Simulation summary

r2SCAN predicts that Co6TiSi4 [P-6m2] has an atomic volume of 11.4 Å³/atom.
r2SCAN predicts that Zr2WTi2C5 [R-3m] (at 4 GPa) has an a of 3.157 Å, a length of lattice vector c of 77.38 Å, a density of 7.790 g/cm3, a ⟨d_NN⟩ of 2.208 Å, a shortest W nearest-neighbour distance of 2.185 Å and a maximum distance from W to its first-shell neighbors of 2.191 Å.
mBEEF gives NaLiNb2Te4 [P-3m1] an atomic volume of 23.5 Å³/atom.
WC predicts that CuCoP [F-43m] has an electronic density of states near the Fermi level (within about 0.2 eV) of 0.803 states/eV per atom and a mean Fermi velocity ⟨v_F⟩ of 4.498 10⁵ m/s.
SCAN+rVV10 predicts that CaHF [F-43m] has a median ħω of optical transitions of 9.312 eV.
r2SCAN predicts that PbW3 [Pm-3n] (remark: doubtful: two programs disagree under PBEsol) has an absorption index k at 589 nm of 3.106.
GFN1-xTB (tight binding) gives a 2D sheet of niobium(IV) sulfide (-1% uniaxial strain in its plane, at right angles to a shortest lattice vector) (remark: without LO-TO splitting) a highest Γ-point phonon frequency of 360 1/cm.
GW (G0W0@r2SCAN) predicts that AgHS [Pmc2_1] has a calculated lowest direct bandgap of 2.455 eV.